Crystal  Space group  Case  Theory  Remark  Result
clean (111) surface of bixbyite In$_2$O$_3$  -  ligand transfer O* + COF2 → O-COF* + F*, which hands F to a top In atom (originally bonded to 5 O), 1.78 nm² surface cell  RPBE//r2SCAN+rVV10  not checked against measurements; a barrierless path may exist; a higher saddle may lie on the way; the saddle covers only a later part of the step; the saddle covers only part of the step  reverse barrier 0.04 eV
4H-SiC (P63mc) doped with cadmium to 3.0×10²¹ cm⁻³ (6.25% of the carbon sites)  -  r2SCAN cell dimensions of the dopant-free crystal, periodic neutral dopants, h site 4-fold coordinated by Si, local point group 3m, spin-orbit effects excluded  TASK on r2SCAN geometries  not checked against measurements; the structure may be peculiar to so small a cell; another form is close in energy, and other methods may prefer it  calculated mean energy of the second-lowest impurity band in the gap (above the valence band edge) 2.35 eV; calculated bottom of the second-lowest impurity band in the gap (above the valence band edge) 1.96 eV; calculated top of the second-lowest impurity band in the gap (above the valence band edge) 2.59 eV; filling of the second-lowest impurity band in the gap 100 %; share on Cd of the second-lowest impurity band in the gap 30 %; share on Cd's neighbors of the second-lowest impurity band in the gap 27 %
hydroxylated α-cristobalite SiO$_2$(101) (single silanols, 4.9 OH/nm²)  -  reaction In-O-H* + SiH3(NiPr2) → In-O-SiH3* + HNiPr2 (next cycle's ligand exchange; following O-H* + InMe3 → O-InMe2* + CH4 and then O-InMe2* + H2O → O-InMe(OH)* + CH4 and then O-InMe(OH)* + H2O → O-In(OH)2* + CH4; the grafted In is bonded to one O and one OH of the surface), 1.63 nm² supercell  r2SCAN+rVV10  not checked against measurements; other bonds change too; the starting surface has a lower form  reaction energy (from the separated reactants to the separated products) -0.69 eV; reaction energy (from the separated reactants to the adsorbed products, before desorption) -2.11 eV; desorption energy of the gaseous product 1.42 eV
ZnO  -  substitutional Ru on the Zn site, 1E20 defects/cc, defect charge +2, free-carrier scattering off  r2SCAN + T-matrix and Boltzmann transport  this method missed its lab check on dopants that give free carriers; the defect's scattering is probably a little low  mean phonon-defect scattering rate from the force-constant change alone (1.5 THz) 66 ns⁻¹; mean phonon-defect scattering rate from the force-constant change alone (2 THz) 47 ns⁻¹; mean phonon-defect scattering rate from the force-constant change alone (3 THz) 68 ns⁻¹; mean phonon-defect scattering rate from the force-constant change alone (4 THz) 66 ns⁻¹
Mo3Si  Pm-3n  Ar trapped at a vacancy of Mo, Ar next to 10 Mo and 4 Si  DFT-r2SCAN  -  Bader charge of Ar -0.30 e; Bader volume of Ar 13.6 Å³
hydroxylated (-111) face of monoclinic-phase ZrO$_2$ with bridge-bonded OH at an areal density of 4.5 nm⁻²  -  band of the Hf-Cl stretch of Cl bonded to Hf (mixed with the Hf-O stretch of O bonded to Hf and three Zr; one mode per cell) at the reacting site after the step O-H* + O-HfCl3* → (O)2HfCl2* + HCl (earlier: HfCl4 binds at O-H and loses Cl as HCl), cell area 1.3 nm²  rev-vdW-DF2  such values missed their lab check in r2SCAN+rVV10; the product may have lower forms; less sure, as it couples to atoms that were held  harmonic wavenumber 340 cm-1
a 2-atom Mg cluster on bare WC(0001), ending in W  -  unreacted with the surface  r2SCAN+rVV10  this method missed its lab check; the heaped form may be barely stable, or a saddle  energy of the heaped or upright form less the flat-lying form 1.54 eV
IrCl₃ adsorbed on Cl-precovered Ir(111) with 7.8 Cl atoms per nm²  -  periodic surface cell of 1.03 square nanometres  rev-vdW-DF2  this method missed its lab check on clean surfaces; the layer rearranges into a higher form than its reference, and a lower one may exist; an adsorbed state may be short-lived; the search may have missed a lower arrangement of the layer  adsorption energy (negative if bound) -2.41 eV
amorphous phase of La$_2$Si$_2$O$_7$  -  reaction La-O + H2S → La-SH + H-O of one molecule with one La-O bond, single typical site, bond length 2.51 Å, first shell of target La: 8 O, of leaving O: 1 Si and 3 La, angles to the bond at O: 103°, 106°, 118°  r2SCAN+rVV10  a learned potential made the glass; other bonds change too; the molecule splits at another bond first; the attacked bond doesn't fully break; counted from a lower form of the glass  zero-point correction to the reaction energy (from the free gas and the empty glass) 0.16 eV
Cu(P(CH3)3)(acac) adsorbed on Al/Cu-terminated η2-CuAl(001) (axes b < c < a)  -  acac: acetylacetonate  detailed balance with unit sticking on r2SCAN+rVV10//rev-vdW-DF2  the same calculation in rev-vdW-DF2 missed its lab check on binding energies  log10 of the desorption rate constant in s⁻¹ (200 °C) -19.1; log10 of the desorption rate constant in s⁻¹ (300 °C) -12.6; log10 of the desorption rate constant in s⁻¹ (400 °C) -8.0
Sn interstitial in a-Hf$_{41}$Si$_{11}$N$_{48}$  -  inserted into the largest voids, then relaxed, average over sites  RPBE on r2SCAN geometries  the same calculation in r2SCAN missed its lab check; a learned potential made the glass; other atoms move most in some hops; single hops understate the barrier to diffusion  barrier of the easiest single hop 1.04 eV; solution energy at the easiest hop's saddle (against bulk Sn) 2.57 eV
gas-phase reaction of Zr(N(CH$_3$)$_2$)4 with HCl to form Zr(N(CH$_3$)$_2$)3Cl and HN(CH$_3$)$_2$  -  -  PW6B95-D3(BJ)//ωB97X-D3(BJ)  the same calculation in ωB97M-V missed its lab check on transition metals' reaction enthalpies  reaction enthalpy at 298 K -123.2 kJ/mol
the aqueous cleavage of the Si-Si bond of Si(NH2)3-SiH3 (a cluster model of silicon-rich nitride) by F⁻  -  3 further explicit waters, etchant at 1 mol/L, associative path  DLPNO-CCSD(T)/CBS//B3LYP-D4 plus ωB97M-V/SMD solvation  this method missed its lab check  Gibbs energy of the reactant complex relative to the separated reactants (25 °C) 38.8 kJ/mol; Gibbs energy of the first transition state relative to the separated reactants (Si-F forms, 25 °C) 66.4 kJ/mol; Gibbs energy of the first intermediate relative to the separated reactants (adduct, 25 °C) 51.3 kJ/mol; Gibbs energy of the second transition state relative to the separated reactants (Si-Si breaks, 25 °C) 58.9 kJ/mol; Gibbs energy of the second intermediate relative to the separated reactants (with the bond broken and a new group on the center, 25 °C) 36.5 kJ/mol; Gibbs energy of the third transition state relative to the separated reactants (H transfer, 25 °C) 64.3 kJ/mol
ScF3(100) at its fivefold site  -  ligand transfer F* + GaCl3 → Cl* + GaFCl2, which hands Cl to a top Sc atom (originally bonded to 5 F), 1.62 nm² cell  RPBE//r2SCAN+rVV10  not checked against measurements  energy of the most strongly bound state found (relative to the separated reactants) -0.53 eV; reaction energy (from the most strongly bound state found to the separated products) 1.19 eV
hydroxylated monoclinic HfO2(001), with 7.6 bridging OH per nm²  -  surface Hf atom (bonded to 6 O, and to F of the adsorbate; 1.2 Å below the adsorbate-free surface's top heavy atom) beside intact adsorbed hexafluoroacetylacetone (enol), coverage 0.95 per nm²  PBEsol ΔSCF on r2SCAN+rVV10 geometries  its lab check passed, but had no case like this; its calibration, in a metal, may not carry over; at best metastable, as a reacted form is lower; less sure for a transition metal in a compound  core-level Hf 4f7/2 binding energy (from the vacuum level of the adsorbate-free surface, calibrated to one measured line) 21.49 eV
orthorhombic TiSi$_2$  Cmcm, no. 63  Rh diffusing by the vacancy mechanism, on the Ti site, paired with a V_Ti, axes a < c < b  optB86b-vdW on r2SCAN geometries  the same calculation in r2SCAN missed its lab check  activation energy of diffusion at a fixed vacancy concentration 3.89 eV